Simulation summary

When O on C's site next to Sc on Si's site in 4H-SiC in P63mc (in its lowest form at each charge) is calculated with hybrid DFT (HSE06) (remark: a charge isn't stable at this strain; not checked against measurements), the (0/-1) charge transition level above the VBM at -2% biaxial strain in the (001) plane is 2.355 eV.